Calculated properties

LAK gives manganese(II) hexafluorotitanate in Fm-3m (-2% [111] uniaxial strain) a calculated band gap of 2.18 eV.
r²SCANh gives Ca2SSe in R-3m (+0.75% biaxial strain in the (0001) plane) a calculated band gap of 3.23 eV.
optB86b-vdW predicts that Pt5InAl4 in P4/mmm has a density of states within about 0.2 eV of the Fermi level of 0.306 states/eV per atom.
BEEF-vdW gives β-silver tetraiodocadmate in I-42m a volume of 41.8 Å³ per atom.
GGA-PBEsol gives ZrReSn2S8 in C2/m an elastic Debye temperature of 252.8 K.
BEEF-vdW gives K2Bi2O2SSe in P4mm a volume of 22.6 Å³ per atom.
WC gives CaLaRhCu in Amm2 a density of states within about 0.2 eV of the Fermi level of 0.630 states/eV per atom and a mean Fermi velocity of 3.936 10⁵ m/s.
r²SCAN-L predicts that AuIrS2 in R-3m (+2% [0001] uniaxial strain) has an energy relative to the unstrained cell of 5.285 meV/atom and a uniaxial stress, positive in tension of 4.420 GPa.
r²SCAN gives HfCr2N in P4/nmm a lowest optical phonon at the zone centre (negative if imaginary) of 69.68 cm⁻¹.
MACE-MPA-0 (machine-learned potential) gives AgCu2AsS4 in Pmn21 a lowest optical phonon at the zone centre (negative if imaginary) of 32.83 cm⁻¹.
GGA-PBEsol predicts that Ti2MoAlC2 in P63mc has a lowest optical phonon at the zone centre (negative if imaginary) of 73.32 cm⁻¹, a resistivity from phonons at 300 K (in the basal plane) of 30.55 μΩ cm, a resistivity from phonons at 300 K (along c) of 65.70 μΩ cm, an electron-phonon coupling constant λ of 0.289 and an electrons' mean free path at 300 K of 5.872 nm.
r²SCAN predicts that La4Pt4Sb3As in Imm2 has a density of 9.905 g/cm³, a mean distance to the nearest neighbour of 2.808 Å, a lattice constant a of 4.522 Å, a lattice constant b of 16.70 Å, a lattice constant c of 7.887 Å and a mean distance from As to its 3 nearest neighbours of 2.550 Å.
GGA-PBEsol predicts that ScTiAl6 in P4/mmm has a resistivity from phonons at 300 K (in the basal plane) of 10.98 μΩ cm, a resistivity from phonons at 300 K (along c) of 10.56 μΩ cm, an electron-phonon coupling constant λ of 0.256 and an electrons' mean free path at 300 K of 14.28 nm.
r²SCAN+rVV10 predicts that WB2 in Pmmn has a density of states within about 0.2 eV of the Fermi level of 0.149 states/eV per atom.
GGA-PBEsol gives TaNb2Sb3 in Imm2 (remark: without LO-TO splitting) a highest zone-center phonon frequency of 244 cm⁻¹.
GGA-PBEsol gives AgHg2AlS4 in I-42m (remark: doubtful: two programs disagree under PBEsol) a hole mass (harmonic mean over directions) of 1.409 m_e.
r²SCAN-L predicts that Ga5Sb3Se3 in Pmm2 (lattice fixed to that of Al5Sb3Se3) has a calculated smallest direct gap of 0.324 eV.
PBE0 predicts that ordered CdS0.8Te0.2 in R3m has a calculated smallest direct gap of 1.289 eV. In the lab, CdS0.8Te0.2 (alloy, wurtzite, P63mc) shows an optical gap of 2.0 eV (film, direct allowed transition, optical transmission).
r²SCAN gives CaPdGeSi2 in I4mm a lowest optical phonon at the zone centre (negative if imaginary) of 94.34 cm⁻¹.
BEEF-vdW gives SrGaP in P3m1 a bulk modulus of 40 GPa.
optB88-vdW predicts that CsSrInBr6 in P312 (remark: doubtful: it relaxed to a cell whose proportions differ from the given one's by over 8%) has an elastic Debye temperature of 95.42 K.
HSE gives Ba2Zn2SiPb in P-6m2 ([1-100], [11-20] shear strain component = +0.75%) (remark: without LO-TO splitting) a highest zone-center phonon frequency of 217 cm⁻¹.
PET-OMat-S (machine-learned potential) gives CaTiPt2Ge in I-4m2 a bulk modulus of 108 GPa.
rVV10 predicts that Ti3S4Se2 in P3m1 has a formation energy of -1.33 eV per atom.